Simulation summary

With DFT (PBEsol), we obtain for a Li atom occupying a Si lattice site (next to 1 C) in Ge5Si2C9 (Pm) (25% Li doping) a unit-cell parameter a of 5.988 Å, a length of lattice vector b of 2.810 Å, a unit cell dimension c of 11.07 Å, a mean separation between the doped site and its nearest neighbour (NN) of 1.945 Å and a relative change in volume per atom of 0.040 %.
With DFT (r2SCAN), we obtain for I substituting for Te in Y2BiTe (R-3m) (1 in 7) a density of states within about 0.4 eV of the Fermi energy of 0.451 states/eV per atom.